First-principles data

| Crystal | Space group | Case | Functional | Remark | Result |
|---|---|---|---|---|---|
| GdAl3C3 | P63/mmc | neutral antisite carbon on the aluminum sublattice (4-fold site), 42-atom host supercell | DFT-PBEsol | - | density of states N(E) averaged over approximately EF ± 0.4 eV 0.090 states/eV per atom; spin polarisation in the vicinity of the Fermi level 10.94 %; cell spin magnetic moment 42.46 μ_B; maximum local spin moment 6.920 μ_B |
| Sc2Fe3Al | P63/mmc | - | DFT (LDA) | - | density of states N(E) averaged over approximately EF ± 0.4 eV 1.071 states/eV per atom; spin polarisation in the vicinity of the Fermi level -15.08 %; maximum local spin moment 1.435 μ_B |
| Ag2HgSnSe2Te2 | Fmm2 | - | DFT-r2SCAN | - | density of states N(E) averaged over approximately EF ± 0.4 eV 0.123 states/eV per atom |
| YZnSn | P63/mmc | - | DFT-r2SCAN | - | density of states N(E) averaged over approximately EF ± 0.4 eV 0.174 states/eV per atom |
| RhPt4Cu7 | P-3m1 | Al substituting for Pt (site 2 of 2), 25% Al | DFT-PBEsol | - | density of states N(E) averaged over approximately EF ± 0.4 eV 0.571 states/eV per atom |
| ordered Ta0.25Nb0.75AsSe | C2 | - | DFT-r2SCAN | - | density of states N(E) averaged over approximately EF ± 0.4 eV 0.539 states/eV per atom |
| BaCa2La3Ge3Sn3 | C2 | - | HSE03 | - | density of states N(E) averaged over approximately EF ± 0.4 eV 0.568 states/eV per atom |
| Sc4CNO2 | I4/mmm | substitutional zirconium impurity at the scandium site (next to 1 C, 1 N and 4 O), on 1 of 16 sublattice sites | DFT (LDA) | - | density of states N(E) averaged over approximately EF ± 0.4 eV 0.213 states/eV per atom |
| Sc8Se | P-62m | neutral native scandium interstitial, 27-atom host supercell | TPSS | - | density of states N(E) averaged over approximately EF ± 0.4 eV 1.230 states/eV per atom |
| PdNiGe | P4/nmm | - | DFT-HSE06 | - | density of states N(E) averaged over approximately EF ± 0.4 eV 0.131 states/eV per atom |
| CaMn4Al8 | Immm | - | PBEsol+SOC | not the ground state; doubtful | density of states N(E) averaged over approximately EF ± 0.4 eV 0.753 states/eV per atom |
| MnRu2As | P4/mmm | - | r2SCAN+rVV10 | - | density of states N(E) averaged over approximately EF ± 0.4 eV 0.508 states/eV per atom; spin polarisation in the vicinity of the Fermi level 67.10 %; maximum local spin moment 3.611 μ_B |
| MgRh2 | Fd-3m | substitutional lead impurity at the magnesium site, doped with 25% lead | DFT-r2SCAN | - | density of states N(E) averaged over approximately EF ± 0.4 eV 0.839 states/eV per atom |
| FeCo4NiPd2 | Cm | - | DFT-PBEsol | - | density of states N(E) averaged over approximately EF ± 0.4 eV 1.060 states/eV per atom; spin polarisation in the vicinity of the Fermi level -65.76 %; maximum local spin moment 2.753 μ_B; excess enthalpy over a mechanical mixture of Pm FeCo4Pd3 and Pm FeCo4Ni3 13.77 meV atom⁻¹ |
| 9R-BaRuO3 | R-3m | substitutional arsenic impurity at the ruthenium site (site 2 of 2), on 1 of 6 sublattice sites | r2SCAN+SOC | - | density of states N(E) averaged over approximately EF ± 0.4 eV 0.515 states/eV per atom |
| Zr2Ti3NbN6 | P3m1 | neutral antisite niobium on the zirconium sublattice (site 2 of 2), 48-atom host supercell | DFT-PBEsol | doubtful: the cells may differ in a second way, such as a distortion that only some of them made, so their differences needn't come from the stated change | density of states N(E) averaged over approximately EF ± 0.4 eV 0.392 states/eV per atom |